Simulation summary

orthorhombic lutetium yttrium oxide Lu5Y3O12 (I2_12_12_1, orthorhombic)
functional: r2SCAN
average Bader charge of Lu: 2.18 e
average Bader charge of Y: 2.22 e
average Bader charge of O: -1.46 e

rhombohedral CaNi3C4O12 (R32, rhombohedral)
functional: r2SCAN+U
average Bader charge of Ca: 1.66 e
average Bader charge of Ni: 1.44 e
average Bader charge of C: 2.39 e
average Bader charge of O: -1.29 e

monoclinic rhodium iridium arsenide RhIrAs6 (C2/m, monoclinic)
functional: r2SCAN
average Bader charge of Rh: -0.12 e
average Bader charge of Ir: -0.26 e
average Bader charge of As: 0.06 e

tetragonal intermetallic Ba2MgPt4In3 (P-4m2, tetragonal)
functional: r2SCAN
average Bader charge of Ba: 1.32 e
average Bader charge of Mg: 1.49 e
average Bader charge of Pt: -1.41 e
average Bader charge of In: 0.50 e

tetragonal lanthanum palladium zinc germanide La2Pd3ZnGe4 (P-4m2, tetragonal)
functional: r2SCAN
average Bader charge of La: 1.59 e
average Bader charge of Pd: -0.80 e
average Bader charge of Zn: 0.12 e
average Bader charge of Ge: -0.22 e

WMo (P4/nmm)
functional: r2SCAN
average Bader charge of W: -0.06 e
average Bader charge of Mo: 0.06 e

orthorhombic Y4SbSe2 (Cmcm, orthorhombic)
functional: r2SCAN+rVV10
average Bader charge of Y: 1.41 e
average Bader charge of Sb: -2.09 e
average Bader charge of Se: -1.78 e

tetragonal lanthanum palladium gallium germanide LaPdGaGe2 (I-4m2, tetragonal)
functional: r2SCAN
average Bader charge of La: 1.53 e
average Bader charge of Pd: -0.69 e
average Bader charge of Ga: 0.09 e
average Bader charge of Ge: -0.46 e

monoclinic niobium nickel silicide NbNi3Si2 (C2/m, monoclinic)
functional: r2SCAN
average Bader charge of Nb: 1.30 e
average Bader charge of Ni: -0.57 e
average Bader charge of Si: 0.21 e

Y8CuSe4S3 (R-3m)
functional: r2SCAN
average Bader charge of Y: 1.71 e
average Bader charge of Cu: -2.25 e
average Bader charge of Se: -1.56 e
average Bader charge of S: -1.72 e

orthorhombic intermetallic MgAg2Ga3 (Cmmm, orthorhombic)
functional: r2SCAN
average Bader charge of Mg: 1.58 e
average Bader charge of Ag: -0.51 e
average Bader charge of Ga: -0.19 e

cubic ordered V3Ge0.5Si0.5 (Pm-3, cubic)
functional: r2SCAN
average Bader charge of V: 0.48 e
average Bader charge of Ge: -1.44 e
average Bader charge of Si: -1.44 e

monoclinic C7H5AgN2 (P2_1/c, monoclinic)
functional: r2SCAN+rVV10
average Bader charge of Ag: 0.54 e
average Bader charge of C: 0.25 e
average Bader charge of N: -1.29 e
average Bader charge of H: 0.06 e

orthorhombic scandium iridium boride Sc2Ir5B4 (Fmmm, orthorhombic)
functional: r2SCAN
average Bader charge of Sc: 1.71 e
average Bader charge of Ir: -0.79 e
average Bader charge of B: 0.13 e

tetragonal neodymium cobalt silicide NdCo9Si4 (I4/mcm, tetragonal)
functional: r2SCAN
average Bader charge of Nd: 1.65 e
average Bader charge of Co: -0.24 e
average Bader charge of Si: 0.12 e

cubic lithium thallium scandium chloride LiTl2ScCl6 (Fm-3m, cubic)
functional: r2SCAN+rVV10
average Bader charge of Li: 0.91 e
average Bader charge of Tl: 0.81 e
average Bader charge of Sc: 2.01 e
average Bader charge of Cl: -0.76 e